{"formula": "WCl6 on Si(111) terminated by one H atom per surface Si atom", "case": "coverage 0.87 per nm², intact", "xc": "r2SCAN+rVV10", "remark": "the gap nearly closes, so it's sensitive to the cell and method", "adsorbate charge state from Bader charge analysis (net charge, electron gain negative) [e]": -0.18, "E_vac(after adsorption) − E_vac(before adsorption) [eV]": 0.63}
{"formula": "Cu(CH3) on the (001) face of Al/Cu-terminated η2-CuAl in the b < c < a setting", "xc": "rev-vdW-DF2", "sum of net atomic Bader charges over the adsorbate [e]": -1.02, "ΔΦ upon adsorption (1 adsorbate per 1.23 nm²) [eV]": -0.04, "ω_max of the adsorbate (harmonic) [1/cm]": 3008}
{"formula": "MoO2(acac)2 adsorbed on Mo(321) precovered with 9.0 NH per nm²", "case": "1.67 nm² cell, acac: acetylacetonate", "xc": "rev-vdW-DF2", "remark": "the layer rearranges into a higher form than its reference, and a lower one may exist; the search may have missed a lower arrangement of the layer", "sum of net atomic Bader charges over the adsorbate [e]": -2.34, "change in work function due to adsorption [eV]": 0.14, "ω_max of the adsorbate (harmonic) [1/cm]": 3108}
{"formula": "Ir(acac) adsorbed on Ir(100)", "case": "acac: acetylacetonate", "xc": "rev-vdW-DF2", "sum of net atomic Bader charges over the adsorbate [e]": -0.43, "ΔΦ upon adsorption (1 adsorbate per 1.19 nm²) [eV]": -0.70, "ω_max of the adsorbate (harmonic) [1/cm]": 3053}
{"formula": "Cu(CH3C(O)CHC(CH2)O) adsorbed on Al/Cu-terminated θ-CuAl2(101)", "xc": "rev-vdW-DF2", "remark": "some starts fell apart, so it may be short-lived", "sum of net atomic Bader charges over the adsorbate [e]": -2.51, "ΔΦ upon adsorption (1 adsorbate per 1.41 nm²) [eV]": -0.45, "ω_max of the adsorbate (harmonic) [1/cm]": 3110}
{"formula": "atomic N adsorbed on TiN(111), with a full layer of F in the places of the next N", "case": "coverage 1.08 per nm²", "xc": "r2SCAN+rVV10", "remark": "an idealized termination; a bond of the surface opens", "adsorbate charge state from Bader charge analysis (net charge, electron gain negative) [e]": -1.45, "adsorbate-induced work function change [eV]": 0.14, "adsorbate magnetic moment, Hirshfeld spin analysis, magnitude [μB]": 0.00}
{"formula": "CoCp2 adsorbed on amorphous HfO2 with 6.7 F per nm²", "case": "coverage 0.84 per nm², intact", "xc": "r2SCAN+rVV10", "remark": "one small patch, and a learned potential made the glass; the surface is metastable, as it has a lower form", "adsorbate charge state from Bader charge analysis (net charge, electron gain negative) [e]": 0.09, "E_vac(after adsorption) − E_vac(before adsorption) [eV]": -0.79, "adsorbate magnetic moment, Hirshfeld spin analysis, magnitude [μB]": 0.96}
{"formula": "(CH3)3SiN(CH3)2 adsorbed on bare Ag(111)", "case": "coverage 0.87 per nm², intact", "xc": "r2SCAN+rVV10", "adsorbate charge state from Bader charge analysis (net charge, electron gain negative) [e]": -0.01, "adsorbate-induced work function change [eV]": -0.85}